With PBE0-D3(BJ), we obtain for the gas-phase reaction InH2(SiH3) → InH2 + SiH3 a d_reactant(In-Si), leaving ligand of 2.576 Å, an overall Wiberg-Mayer bond order between the leaving ligand and the rest of the complex of 0.97, a relaxed force constant of the breaking bond of 119 N/m, a Bader fragment charge of the leaving ligand before dissociation of -0.15 e and a De to unrelaxed fragments of 268 kJ mol⁻¹.